Calculated properties

| Compound | Space group | System | Functional | Remark | Result |
|---|---|---|---|---|---|
| Sr3B3N4SCl | #36 | - | r2SCAN+rVV10, with faces that a learned potential relaxed and DFT didn't | - | formation energy of a 5 nm particle, from slabs that a learned potential relaxed and DFT didn't -1.512 eV per atom |
| Sc2Hf3Ir3Cu2Sn2Sb3 | #160 | (0001) surface | DFT (r2SCAN) | may be polar | surface energy 1.6 J/m² |